First-principles data

With MGGAC, we obtain for the tantalum chromium tungsten carbide TaCrW<sub>2</sub>C<sub>3</sub> (space group #160) a density of states within about 0.2 eV of the Fermi level of 0.524 states/eV per atom.
With AM05, we obtain for MoFe7 (space group P-6m2) a density of states within about 0.2 eV of the Fermi level of 1.097 states/eV per atom, a spin polarisation near the Fermi level of -13.12 % and a largest spin moment on one atom of 1.003 μB.
With DFT (r2SCAN), we obtain for intermetallic Pd<sub>2</sub>PtSn<sub>4</sub> (space group #12) (keeping the Pd<sub>2</sub>NiSn<sub>4</sub> lattice) a density of states within about 0.2 eV of the Fermi level of 0.338 states/eV per atom.
With r2SCAN-L, we obtain for the manganese sulfide MnS<sub>2</sub> (space group #164) a density of states within about 0.2 eV of the Fermi level of 0.210 states/eV per atom, a mean Fermi velocity of 2.223 10⁵ m/s, a spin polarisation near the Fermi level of -49.35 % and a largest spin moment on one atom of 2.911 μB. Experimentally, MnS2 (Pa-3) has an ordered moment of 5 μB (for Mn, 4.2 K).
With DFT (r2SCAN), we obtain for intermetallic BaAuCu<sub>2</sub> (space group #166) a density of states within about 0.2 eV of the Fermi level of 0.489 states/eV per atom, a mean Fermi velocity of 5.111 10⁵ m/s, a shear modulus (Hill average) of 16.38 GPa, a Young's modulus (Hill average) of 45.02 GPa, an elastic constant C11 of 119.8 GPa and an elastic constant C12 of 75.05 GPa.
With r2SCAN+rVV10, we obtain for intermetallic TiPdAu (space group #107) ([110] axis strained uniaxially by -3%) a density of states within about 0.2 eV of the Fermi level of 0.450 states/eV per atom and a mean Fermi velocity of 4.185 10⁵ m/s.
With optB88-vdW, we obtain for fcc Ir (space group Fm-3m) (-1.5% biaxial strain in the (110) plane) a density of states within about 0.2 eV of the Fermi level of 0.953 states/eV per atom, a mean Fermi velocity of 7.676 10⁵ m/s, an energy relative to the unstrained cell of 14.88 meV/atom and a mean in-plane stress, positive in tension of -10.96 GPa.
Calculations on Ni3C (space group R-3c) with vdW-DF-cx yield a density of states within about 0.2 eV of the Fermi level of 0.661 states/eV per atom.
Calculations on InB<sub>3</sub>N<sub>2</sub>Sb<sub>2</sub> (space group #25) with TM yield a density of states within about 0.2 eV of the Fermi level of 0.120 states/eV per atom.
Calculations on intermetallic MgTiCdGa (space group #47) (ε<sub>biax</sub> = -1.5% in the (010) plane, all other strains zero) with hybrid DFT (HSE06) yield a density of states within about 0.2 eV of the Fermi level of 0.300 states/eV per atom and a mean Fermi velocity of 6.416 10⁵ m/s.
Calculations on the calcium copper iron germanide CaCuFeGe<sub>2</sub> (space group #119) with AM05 (remark: not the ground state) yield a density of states within about 0.2 eV of the Fermi level of 0.686 states/eV per atom, a spin polarisation near the Fermi level of -32.90 % and a largest spin moment on one atom of 2.074 μB.
Calculations on the silver thallium selenide Ag<sub>2</sub>TlSe<sub>2</sub> (space group #139) with DFT (LDA) yield a density of states within about 0.2 eV of the Fermi level of 0.695 states/eV per atom.
With DFT (PBEsol), we obtain for intermetallic Ir<sub>3</sub>AgCu<sub>4</sub> (space group #8) a density of states within about 0.2 eV of the Fermi level of 1.052 states/eV per atom.
Calculations on Ga<sub>4</sub>PAsSb<sub>2</sub> (space group #8) (shear strain of +4.5% between the [001] and [010] directions) with DFT (r2SCAN) (remark: doubtful: the k-mesh, or the interpolation on it, may be too coarse) yield a density of states within about 0.2 eV of the Fermi level of 0.015 states/eV per atom.
With HISS, we obtain for the europium nickel antimonide EuNi<sub>4</sub>Sb<sub>2</sub> (space group #166) a density of states within about 0.2 eV of the Fermi level of 0.275 states/eV per atom, a spin polarisation near the Fermi level of 1.56 % and a largest spin moment on one atom of 6.986 μB.
Calculations on intermetallic YCu<sub>2</sub>Sn<sub>2</sub> (space group #129) (biaxially strained by +2% in the (001) plane) with DFT (LDA) (remark: doubtful) yield a density of states within about 0.2 eV of the Fermi level of 0.331 states/eV per atom.
Calculations on intermetallic CoSnAl<sub>2</sub> (space group #63) (keeping the CoGaAl<sub>2</sub> lattice) with DFT (r2SCAN) yield a density of states within about 0.2 eV of the Fermi level of 0.384 states/eV per atom, a shear modulus (Hill average) of 62.47 GPa, a Young's modulus (Hill average) of 169.6 GPa, a Poisson's ratio (Hill average) of 0.357, a longitudinal speed of sound in a polycrystal of 6.353 km/s and a transverse speed of sound in a polycrystal of 2.995 km/s.
With DFT (PBEsol), we obtain for CoFeCrYC (space group #47) (biaxially strained by -3% in the (001) plane) a density of states within about 0.2 eV of the Fermi level of 0.829 states/eV per atom, a spin polarisation near the Fermi level of -20.30 %, a largest spin moment on one atom of 1.114 μB, an energy relative to the unstrained cell of 26.81 meV/atom and a mean in-plane stress, positive in tension of -13.10 GPa.
With OFR2, we obtain for the vanadium palladium sulfide VPdS<sub>2</sub> (space group #187) a density of states within about 0.2 eV of the Fermi level of 0.579 states/eV per atom and a mean Fermi velocity of 2.986 10⁵ m/s.
With DFT (PBEsol), we obtain for the calcium hafnium iron oxide Ca<sub>2</sub>HfFeO<sub>6</sub> (space group #225) (keeping the Ba<sub>2</sub>HfFeO<sub>6</sub> lattice) a density of states within about 0.2 eV of the Fermi level of 0.393 states/eV per atom, a spin polarisation near the Fermi level of -99.95 % and a largest spin moment on one atom of 1.691 μB.
Calculations on intermetallic AuIn<sub>2</sub>SnBi (space group #156) with r2SCAN+rVV10 yield a density of states within about 0.2 eV of the Fermi level of 0.455 states/eV per atom.
With MS2, we obtain for the barium copper oxide Ba<sub>2</sub>CuO<sub>3</sub> (space group #71) ([010] axis strained uniaxially by +2.4%) a density of states within about 0.2 eV of the Fermi level of 0.114 states/eV per atom.
Calculations on the iron indium selenide Fe<sub>2</sub>InSe<sub>2</sub> (space group #139) with WC yield a density of states within about 0.2 eV of the Fermi level of 0.618 states/eV per atom, a spin polarisation near the Fermi level of 14.33 %, a largest spin moment on one atom of 2.484 μB, a magnetocrystalline anisotropy (positive for an easy axis) of 0.113 meV/atom, a magnetocrystalline anisotropy per volume (positive for an easy axis) of 0.955 MJ/m³ and an orbital moment of the most magnetic element of 0.091 μB.
With mBEEF, we obtain for intermetallic Ta<sub>3</sub>Os (space group #223) ([110] axis strained uniaxially by +0.75%) a density of states within about 0.2 eV of the Fermi level of 0.563 states/eV per atom, an energy relative to the unstrained cell of 0.721 meV/atom and a uniaxial stress, positive in tension of 1.943 GPa.